Sc4N2Te3 (Pnma), ε = +3% along [100], all other strain components zero; GGA-PBEsol; calculated E_gap: 0.86 eV
Mn3Pt (Pm-3n); GGA-PBEsol; magnetic moment: 0.39 μB per atom
TaCs3O4 (Imm2); HSE06+BSE; binding energy of the lowest Q = 0 exciton: 0.808 eV; BSE refractive index at 589 nm: 1.798
SbS (P-3m1), biaxial ε_∥ = +1%, (0001) plane; r²SCAN+D3(BJ); lattice strain perpendicular to the (0001) planes: -1.598 %
NbCoGe (Pnma); GGA-PBEsol; E_f: -0.55 eV/atom
Sr6SbP5 (P31m); HSE06 hybrid DFT; density ρ: 3.707 g/cc; mean nearest-neighbor separation: 2.755 Å; lattice parameter along the a axis: 8.233 Å; c-axis lattice parameter: 6.123 Å; Sr-site bond length averaged over the 6 nearest neighbours: 3.168 Å
LaAlF6 (Fm-3m); rSCAN (remark: doubtful); harmonic mean of the directional hole effective masses: 5.744 mₑ
Ti2PdS6 (P-1); DFT-LDA (remark: doubtful: the gap is so narrow that the bands may be inverted); CBM effective mass: 0.30 mₑ
GaNi2Ti (P4/mmm), biaxial ε_∥ = -0.8%, (001) plane; r2SCAN meta-GGA; D(E) averaged from about 0.2 eV below to about 0.2 eV above E_F: 0.732 states/eV per atom; average Fermi velocity: 3.096 10⁵ m/s; E_strain: 1.055 meV/atom; average in-plane stress (σ_xx + σ_yy)/2 (tensile > 0): -1.702 GPa
InBiPb2S5 (Cmc21); GAM (remark: doubtful: it includes the strain energy of another functional's geometry); E_f: -0.36 eV/atom
Sn3Rh2RuU3 (P-6), biaxial ε_∥ = +0.5%, (0001) plane; MACE-MPA-0 (machine-learned potential); E_strain: 0.453 meV/atom; average in-plane stress (σ_xx + σ_yy)/2 (tensile > 0): 0.680 GPa
GaInCu2Pt4 (I4/mmm); rev-vdW-DF2; average volume per atom: 14.9 Å³ per atom